First-principles data

Compound, Space group, System, Theory, Remark, Result
NbF5 on the (101) face of low-cristobalite SiO2 bearing 4.9 single silanol groups per nm², -, 0.61 intact molecules per nm², r2SCAN+rVV10, -, deformation energy of the substrate 0.22 eV; adsorbate deformation energy 0.40 eV; interaction energy of the deformed adsorbate and surface -1.85 eV; Ec^nl contribution to E_ads -0.21 eV; ΔZPE_ads 0.02 eV; highest adsorbate harmonic frequency 736 cm⁻¹
a-SiO2 with OH:Si = 1:6 (Si36O75H6 cell), -, "reaction Si-O + H2O → Si-OH + H-O of one molecule with one Si-O bond, at one 1.62 Å bond picked for a low product, with the attacked Si bonded to 4 O, and the leaving O to 2 Si at an angle of 152° to the bond, in the product", r2SCAN+rVV10, the glass is a bond-switching model, Bader charge on the attacked Si atom 3.26 e; atoms-in-molecules (AIM) net charge of the leaving oxygen -1.51 e; Bader charge q of the O from the incoming molecule -1.49 e; partial charge (Bader) on the transferred H 0.68 e
gas-phase reaction SeH(NEt2) → SeH2 + EtN=CHMe, -, -, PBE0-D3(BJ), not checked against measurements, ΔrH(298 K) 8.6 kJ mol⁻¹; entropy of reaction at 298 K and 1 bar 172 J/(mol K)
reaction Ni(tmeda)Cl2(g) + 2 SiH2I2(g) → NiSi(s) + tmeda(g) + SiCl2(g) + 2 H2(g) + 2 I2(g), -, tmeda: tetramethylethylenediamine, r2SCAN+rVV10//rev-vdW-DF2, "this method missed its lab check, putting depositions too far uphill", reaction energy (electronic) 3.35 eV; reaction Gibbs energy at 200 °C with all gaseous species at partial pressures of 1 bar 1.21 eV; reaction Gibbs energy at 300 °C with all gaseous species at partial pressures of 1 bar 0.82 eV; reaction Gibbs energy at 400 °C with all gaseous species at partial pressures of 1 bar 0.43 eV
the aqueous cleavage of the Hf-O bond of Hf(OH)3-OSi(OH)3 (a cluster model of a silicate of Hf) by HCl, -, "3 further explicit waters, etchant at 1 mol/L, its parts already together, a path on which the metal first binds the new group", B3LYP-D4/C-PCM, "this method missed its lab check; rough, as its top isn't a saddle; the metal has fewer neighbors than in many solids, so may react far more easily than its film; the metal may hold too few waters; ωB97M-V's barriers on metals are below measured ones; forms with a further bridge, which can be much lower, were left out", Gibbs energy change at 25 °C on going from the structure at the foot of the ωB97M-V barrier to the one at its top 61.1 kJ mol⁻¹
TaNCl3* → TaNCl2* + Cl* on the N-terminated ε-TaN(10-11) surface, -, -, optB88-vdW//rev-vdW-DF2, the same calculation in rev-vdW-DF2 missed its lab check, reaction barrier measured from the adsorbed reactant 0.02 eV
the gas-phase dissociation SO2Cl2 → SOCl2 + O, -, -, PBE0-D3(BJ)//ωB97X-D3(BJ), not checked against measurements, bond dissociation energy D_0 3.98 eV
individual Pd atom on a free-standing 1H-MoS2 monolayer in which O occupies one S site of the upper S plane, -, -, r2SCAN+rVV10, this method missed its lab check; the top is a crossing of two electronic states, transition-state energy for penetration relative to the free atom 2.75 eV; energy change on moving one Pd atom from the bulk to the transition state for crossing the sheet 7.19 eV; energy relative to an adatom on the pristine sheet at the transition state for passing through 5.40 eV
W at the Σ5 [001] symmetric tilt grain boundary with (210) boundary plane in fcc Cu, -, solute coverage 1.17 atoms/nm², RPBE, the same calculation in r2SCAN missed its lab check, "lowest segregation energy E_seg,min with respect to the most stable solute site in bulk Cu (negative if bound) -0.16 eV"
the gas-phase dissociation InMe(OSiMe3)⁺ → InMe⁺ + OSiMe3, -, -, ωB97M-V//ωB97X-D3(BJ), not checked against measurements, dissociation energy (T = 0 K) 3.66 eV
Ti2CN, I41/amd, "neutral Ti vacancy, removed Ti referred to the pure element", PBEsol on rescaled r2SCAN geometries, not checked against measurements, E_form 6.02 eV
gaseous SiBr(NMe2)3, -, name: bromotris(dimethylamino)silane, PBE0-D3(BJ)//ωB97X-D3(BJ), not checked against measurements, IP_vert 7.91 eV; ionization energy (adiabatic) 7.34 eV
amorphous SiOₓ with x = 1.5 (modelled as Si44O66), -, "reaction Si-Si + NH3 → Si-NH2 + H-Si of one molecule with one Si-Si bond, at one 2.34 Å bond picked as typical, with the attacked Si bonded to 2 O and 2 Si, and the leaving Si to 4 Si at angles of 96°, 97° and 104° to the bond, before the molecule comes", r2SCAN+rVV10, the glass is a bond-switching model, Bader charge on the attacked Si atom 1.58 e; atoms-in-molecules (AIM) net charge of the leaving silicon 0.24 e
gas-phase ion-pair formation e⁻ + SnCl(NMe2) → SnCl⁺ + NMe2⁻ + e⁻, -, -, B2GP-PLYP-D3(BJ)//ωB97X-D3(BJ), not checked against measurements, 0 K thermochemical threshold energy 9.53 eV
aqueous reaction of [B(OH)2F-F]⁻ with H3O⁺ that splits the B-F bond by acid hydrolysis, -, "3 extra explicit H2O, [etchant] = 1 M, dissociative mechanism", PBE0-D3(BJ)/SMD//B3LYP-D4, this method missed its lab check, "Gibbs free energy of the reactant complex relative to the separated reactants at 25 °C -6.1 kJ mol⁻¹; Gibbs energy of the first transition state relative to the separated reactants (B-F breaks and H transfer, 25 °C) 42.6 kJ/mol; free energy of the bond-cleaved intermediate (no replacement group bound) with respect to the isolated reactants at 25 °C 16.2 kJ mol⁻¹; relative free energy of TS2 at 25 °C (B-O bond formation, separated reactants taken as zero) 43.4 kJ mol⁻¹; free energy of the product complex with respect to the isolated reactants at 25 °C 16.7 kJ mol⁻¹"
H-covered Ge(111) surface, -, "band of the Ge-H stretch of GeH bonded to three Ge (one mode per cell) at the reacting site before the step GeH3(g) + H* → GeH4(g) (at a surface Ge atom), slab model with a cell area of 1.2 nm²", rev-vdW-DF2, -, harmonic frequency 1950 cm⁻¹